Computed values

| Crystal | Symmetry | System | Theory | Remark | Result |
|---|---|---|---|---|---|
| Mo1 Ru3 (0001) | No. 194 | 8.6 Å film | DFT-LDA | - | mean NN distance 2.528 angstrom; separation of the film's two opposite outermost atomic planes 6.302 angstrom; shortest interatomic distance 2.519 angstrom |
| Al2 Ge1 O7 Si1 (010) | No. 8 | 3.9 Å film | DFT (PBE) | doubtful: it includes the strain energy of another functional's geometry | E_surf 2.18 J m⁻² |
| CdCl2-type CoCl2 | No. 166 | 2D slab, 3 layers | rVV10 | - | largest single-site spin moment (m_max) 2.507 μB |
| Cd1 Ge1 I4 | No. 6 | - | DFT-LDA | - | enthalpy of formation -0.91 eV per atom |
| ordered Ge0.5Si0.5O2 | No. 20 | - | r2SCAN meta-GGA | - | a 7.034 angstrom; lattice parameter b 7.042 angstrom; c lattice constant 6.940 angstrom |
| Mg6SiSnGe | Imm2 | (100) surface, 4.6 Å film | HSE06 hybrid DFT | - | computed bandgap 0.94 eV |
| C1 Hf1 N3 Ti3 | No. 160 | neutral Ti on the Hf site (Ti_Hf), 32-atom cell, from the pure elements | DFT (PBE) | - | ΔEf -0.03 eV |
| Fe7 Ni2 W1 | No. 38 | - | DFT (PBEsol) | - | average DOS within approximately ±0.4 eV of the Fermi level 0.879 states/eV per atom; spin polarization P close to the Fermi level -4.91 %; largest single-site spin moment (m_max) 2.488 μB; mixing energy relative to Fe4Ni and W4Ni in the Fmmm structure 7.394 meV atom⁻¹ |